Computed values

With DFT-HSE06, we obtain for AlSe [C2/m] a calculated bandgap energy of 2.30 eV.